Calculated properties

The reaction O-WCl5* + H2O → O-WCl4(OH)* + HCl (co-reactant's ligand exchange; following O-H* + WCl6 → O-WCl5* + HCl; the grafted W is bonded to one O of the surface) on α-cristobalite SiO2(101) with 4.9 single silanols per nm² (1.63 nm² cell) was studied in transition-state theory on r2SCAN+rVV10 (remark: this method missed its lab check on barriers), where its log10 of the pseudo-first-order rate constant (s⁻¹) for reaction of a free site with the gas at 1 Torr and 100 °C equals -5.1, its log10 of the pseudo-first-order rate constant (s⁻¹) for reaction of a free site with the gas at 1 Torr and 200 °C equals -3.7, its log10 of the pseudo-first-order rate constant (s⁻¹) for reaction of a free site with the gas at 1 Torr and 300 °C equals -2.8, its log10 of the pseudo-first-order rate constant (s⁻¹) for reaction of a free site with the gas at 1 Torr and 400 °C equals -2.1, its common logarithm of the rate coefficient in s⁻¹ for reaction from the adsorbed state at T = 100 °C equals -3.9 and its common logarithm of the rate coefficient in s⁻¹ for reaction from the adsorbed state at T = 200 °C equals -0.5.

The etch step (*Ge)GeBr3 + HCl(g) → *GeH + GeBr3Cl(g) (HCl breaking the last Ge-Ge back bond) on hydrogen-terminated germanium (111) with one Ge-H bond per top-layer atom (1.25 nm² supercell) was studied in transition-state theory on RPBE//r2SCAN+rVV10 (remark: r2SCAN+rVV10 missed its lab check on barriers; a barrierless path may exist), where its log₁₀[r(1 Torr, 25 °C)/s⁻¹] for reaction from the gas phase (r per free site) equals -35.5, its log₁₀[r(1 Torr, 250 °C)/s⁻¹] for reaction from the gas phase (r per free site) equals -19.0 and its log₁₀[r(1 Torr, 600 °C)/s⁻¹] for reaction from the gas phase (r per free site) equals -10.0.